Simulation summary

hydroxylated monoclinic HfO2(001), with 7.6 bridging OH per nm², reaction O-H* + ZrCp(NMe2)3 → O-Zr(C5H5)(NMe2)2* + HNMe2 (first ligand exchange), 1.06 nm² cell by HSE06-D3(BJ)//r2SCAN+rVV10 (remark: r2SCAN+rVV10 missed its lab check on barriers; a lower path may exist; crowded by its periodic images) -> activation energy with respect to the adsorbed reactant 0.29 eV, saddle-point energy relative to the separated reactants -1.27 eV, reverse activation barrier measured from the adsorbed final state 0.55 eV
interstitial H near the interface of nitrided SiO2 on the polar faces of 4H-SiC, 4.9 Å into the 4H-SiC from interface 1, the Si face, (0001), of 4H-SiC against nitrided SiO2, bonded to 1 C + 1 Si at charge +1, bonded to 2 Si at charge -1, Fermi level at the VBM of 4H-SiC, against H2 molecules by HISS (remark: one site in one model; its depth differs with its charge; not checked against measurements) -> E^f (q = -1) 4.60 eV
Si(111) terminated with one H per outermost Si atom, etch step (*Si)GeH2F → *SiH + GeHF(g) (GeHF leaving), 1.15 nm² cell by RPBE//r2SCAN+rVV10 (remark: r2SCAN+rVV10 missed its lab check on barriers; a higher saddle may lie on the way; other bonds change too; the products lie above the transition state; the saddle covers only a later part of the step) -> energy barrier 1.02 eV, E_a,overall (largest rise from any state to a later one, incl. desorption) 1.02 eV
an isolated pair of neutral Sr and Ru atoms, lowest electronic state found, the interaction energy over the bare nuclei's repulsion by scalar-relativistic r2SCAN (remark: not checked against measurements) -> ratio of the interatomic potential to the unscreened nuclear Coulomb repulsion at 0.3 Å 0.126, ratio of the interatomic potential to the unscreened nuclear Coulomb repulsion at 0.35 Å 0.0993, ratio of the interatomic potential to the unscreened nuclear Coulomb repulsion at 0.45 Å 0.0641, ratio of the interatomic potential to the unscreened nuclear Coulomb repulsion at 0.5 Å 0.0510, ratio of the interatomic potential to the unscreened nuclear Coulomb repulsion at 0.6 Å 0.0340, ratio of the interatomic potential to the unscreened nuclear Coulomb repulsion at 0.7 Å 0.0238
wurtzite ZnO with 4.17% Ca on the cation sublattice, stress-free, one quasi-random Zn46Ca2O48 cell by r2SCAN+rVV10 -> average Bader charge of Zn 1.29 e, average Bader charge of Ca 1.54 e, average Bader charge of O -1.30 e
gas-phase ion-pair formation e⁻ + AlMe3(py) → AlMe3⁻ + pyridine⁺ + e⁻, py: pyridine by B2GP-PLYP-D3(BJ)//ωB97X-D3(BJ) (remark: not checked against measurements) -> thermochemical onset at 0 K 10.37 eV
SnO2 (P42/mnm) with Ta on 4.17% of the Sn sites (1.1×10²¹ cm⁻³), periodic array of neutral dopants, at the undoped r2SCAN lattice, no spin-orbit coupling by HSE06 on r2SCAN geometries (remark: not checked against measurements) -> ε_F − ε_c for rigid undoped-host bands at matched electron concentration 1.317 eV, rigid-band DOS at E_F of the host at the same n-type carrier concentration 1.7e+21 per eV per cm³
amorphous In-Ga-Zn oxide (In:Ga:Zn = 5:1:6), O atom (bonded to 4 In at 1.99 to 2.24 Å), defect-free, quenched sample 3 by HSE06 on r2SCAN geometries (remark: such values missed their lab check; a learned potential made the glass) -> ¹⁷O quadrupole coupling constant (C_Q) -2.76 MHz